PET-OMAD-S+D3(BJ) (machine-learned potential) predicts that Te₄AsP₃Se₂ (space group Cm, monoclinic) has a volume of 22.5 Å³/atom.

DFT-LDA gives HfNbSi (space group Ima2, orthorhombic) (remark: doubtful: it includes the strain energy of another functional's geometry) a formation energy of -0.70 eV/atom.

GGA-PBEsol predicts that SrSi (space group R-3m) has a resistivity from phonons at 300 K (in the basal plane) of 13.55 μΩ cm, a resistivity from phonons at 300 K (along c) of 127.1 μΩ cm, an electron-phonon coupling constant λ of 0.411 and an electrons' mean free path at 300 K of 10.07 nm.

GGA-PBEsol predicts that HfNiZn2 (space group F-43m) has a lowest optical phonon at the zone centre (negative if imaginary) of 143.4 cm⁻¹.

r²SCAN predicts that BaScGeF (space group P4/nmm, tetragonal) (+2% (110) biaxial strain) has a strain normal to the (110) plane of -1.200 %.

GGA-PBEsol gives B₄N₂PAs (space group R3m, rhombohedral) a volume of 9.1 Å³/atom.

DFT-LDA predicts that Ca₆NiPd₂In₃ (space group Cmmm, orthorhombic) has a density of states within about 0.4 eV of the Fermi level of 0.584 states/eV per atom.

PBEsol+D3 gives Rb2NaAuO (space group P4/mmm) a volume of 26.9 Å³/atom.

HSE predicts that HfSnO₄ (space group I-4m2, tetragonal) has a computed smallest direct gap of 5.221 eV.

HSE predicts that Ba₂SrCaS₄ (space group P2/m, monoclinic) (uniaxially strained by +0.75% along [100]) has a longest distance from S to its first shell of neighbours of 3.187 Å and a mean transverse strain of -0.198 %.

PET-MAD-S 1.6 (machine-learned potential) gives MgHgTe₂ (space group P3m1, trigonal) a shear modulus (Hill average) of 13.89 GPa, a Young's modulus (Hill average) of 37.09 GPa, an elastic constant C11 of 57.78 GPa, an elastic constant C12 of 30.99 GPa, an elastic constant C13 of 23.42 GPa and an elastic constant C33 of 65.76 GPa.

HSE gives NaBiHf₂O₆ (space group Imm2, orthorhombic) (uniaxially strained by -1% along [001]) a volume of 13.2 Å³/atom.